At the optB88-vdW//r2SCAN+rVV10 level, the reaction SiMe2(C2H4CF3)(NMe2) → SiMe2(C2H4CF3)* + NMe2* (SiMe2(C2H4CF3)(NMe2) = (dimethylamino)dimethyl(3,3,3-trifluoropropyl)silane) on a-HfO2 with an OH site density of 6.7 sites/nm² (surface cell area 1.19 nm²) (remark: not checked against measurements; one patch of a glass that a learned potential made; other bonds change too) shows a final-state energy with products adsorbed, relative to reactants at infinite separation of -0.75 eV.